DFT results

HSE06 on r2SCAN geometries gives an O atom (bonded to 3 Ga; 3.98 Å from the defect) at interstitial H (charge -1; as a hydroxyl; nearest metals Zn at 2.5 Å, Ga at 2.5 Å, Zn at 2.6 Å, Ga at 2.8 Å and Ga at 3.0 Å) in a-Ga-Zn-O (cation ratio Ga:Zn = 5:1) (remark: such values missed their lab check; a learned potential made the glass; metals trap two of the electrons) a C_Q(¹⁷O) of 5.58 MHz. r2SCAN with semicore states gives an O atom (bonded to 1 In and 2 Ga at 1.85 to 2.28 Å) in a-In-Ga-O (cation ratio In:Ga = 1:2) (quenched structure 3, no defects) (remark: such values missed their lab check; a learned potential made the glass) a C_Q(¹⁷O) of 3.02 MHz.